- monoclinic HfTeS [No. 10], temperature: 600, bands: hse06, doping: 20: Boltzmann transport at a constant relaxation time (r²SCAN's bands fitted to HSE06's, with spin-orbit coupling) Seebeck coefficient with 10²⁰ holes per cm³ at 600 K from the bands alone 106 μV/K, conductivity mass with 10²⁰ holes per cm³ at 600 K 0.32 mₑ, complexity factor with 10²⁰ holes per cm³ at 600 K 1.7, peak power factor with holes at 600 K for 10 fs 10.7 μW/(cm K²), peak power factor with holes at 600 K for 10 fs along the best axis 37.0 μW/(cm K²), ratio of the best axis's peak power factor with holes at 600 K to the worst axis's at that doping 417.7
- orthorhombic RhIrO4(010) surface [No. 65]: r2SCAN work function 6.21 eV
- orthorhombic Ca3La2C10 [No. 71]: r²SCAN, from the optical spectrum plasma energy of the free electrons 3.77 eV
- tetragonal MgAl2Se4 [No. 121]: DD-r²SCANH with spin-orbit coupling excess of the least direct gap over the band gap by DD-r2SCANH 0.00 eV
- orthorhombic terbium metaborate [No. 72]: HSE06 (remark: 4f levels left out) calculated least direct gap 7.17 eV
- tetragonal KBa5Ru2H12OF [No. 83]: Meep, on r²SCAN with the gap of HSE06 wire-grid extinction ratio at 193 nm 39.8 dB, wire-grid transmittance at 193 nm 28 %
- orthorhombic TaCrNiB2 [No. 44]: r2SCAN density 10.49 g/cm³, energy above competing phases 57 meV/atom, cohesive energy 6.21 eV/atom, states at Fermi level 0.23 per eV per atom
- monoclinic K15Bi17O32 [No. 5]: HSE06 calculated band gap 0.56 eV
- Be23CrO24 [P3m1]: r²SCAN+U energy of formation -2.93 eV per atom
- monoclinic Sr3Eu3Mg2Si4O16 [No. 13]: r2SCAN Young's modulus 160 GPa
- monoclinic barium metavanadate [No. 5]: r²SCAN+U shear modulus 11 GPa, Young's modulus 30 GPa
- cubic ScCuGe [No. 216]: r2SCAN volume 17.2 Å³ per atom
- orthorhombic Ca2LaNdO4(001) surface [No. 74]: r2SCAN surface energy 0.82 J/m²
- tetragonal Sr2VMoO6 [No. 123]: r2SCAN largest atomic moment 1.06 μB, magnetisation 0.05 T, size of the spin polarisation at Fermi level 29 %
- Mg4Pt3H5 [I4mm]: r2SCAN net moment 0.00 μB per atom
- CaP3NOF18 [P3]: r²SCAN+rVV10 energy of formation -2.75 eV per atom
- tetragonal BaYMn2O5 [No. 129]: r²SCAN+U calculated band gap 0.00 eV
- tetragonal silicon dioxide [No. 82]: r2SCAN net moment 0.00 μB per atom
- tetragonal CaOs2O6 [No. 136], temperature: 300, grain: 50: Boltzmann equation in r²SCAN mean width of the phonons, as a share of their frequency, at 300 K by the Boltzmann equation in r2SCAN 0.92 %, share of the lattice thermal conductivity that is tunnelling between modes at 300 K by the Boltzmann equation in r2SCAN 1.24 %
- trigonal Sn2Sb2Se5 [No. 164], temperature: 900, bands: hse06, carriers: holes, doping: 19: strained cells' levels (r²SCAN, without spin-orbit coupling) holes' deformation potential 2.9 eV
- orthorhombic Mg2SnN [No. 57]: r2SCAN bulk modulus 68 GPa
- triclinic LiZnTiWO6 [No. 2]: r²SCAN+rVV10 energy of formation -2.50 eV per atom
- rhombohedral Mg6CdO7 [No. 166]: HSE06 net moment 0.00 μB per atom
- TiVH3 [R3m]: r²SCAN, from the Fermi surface mean plasma frequency 2.12 eV
- orthorhombic carbon [No. 71]: an optimally tuned hybrid (PBE-based) calculated excess of the least direct gap over the band gap, by the optimally tuned hybrid 0.19 eV, tuned share of exact exchange at short range 23.2 %, spread of the Wannier function that it's tuned on 1.86 Å²
- cubic Ra2AuP [No. 225], temperature: 300: Boltzmann equation in r²SCAN+rVV10 mean lattice thermal conductivity at 300 K by the Boltzmann equation in r2SCAN 1.40 W/(m K), lattice thermal conductivity in its worst direction at 300 K by the Boltzmann equation in r2SCAN 1.40 W/(m K), ratio of the best direction's lattice thermal conductivity to the worst's at 300 K by the Boltzmann equation in r2SCAN 1.00, mean width of the phonons, as a share of their frequency, at 300 K by the Boltzmann equation in r2SCAN 2.53 %, share of the lattice thermal conductivity that is tunnelling between modes at 300 K by the Boltzmann equation in r2SCAN 5.19 %
- monoclinic CdBi4 [No. 14]: r²SCAN+rVV10 shear modulus 7 GPa, Young's modulus 20 GPa
- orthorhombic trirubidium phosphate [No. 62]: r2SCAN static permittivity 6.7
- BiRhTe [P213], temperature: 600, bands: hse06: Boltzmann transport at a constant relaxation time (r²SCAN's bands fitted to HSE06's, without spin-orbit coupling) Seebeck coefficient without doping at 600 K 233 μV/K
- orthorhombic Ac2O2Te5 [No. 63]: rev-vdW-DF2 density 7.13 g/cm³, energy above competing phases 101 meV/atom, states at Fermi level 0.31 per eV per atom
- rhombohedral Ta2NiBe3 [No. 166]: r2SCAN largest atomic moment 0.36 μB, magnetisation 0.24 T, size of the spin polarisation at Fermi level 36 %, lead of parallel spins over the best other order 8 meV per magnetic atom
- Cu3GaS4 [I-42m]: r2SCAN bulk modulus 88 GPa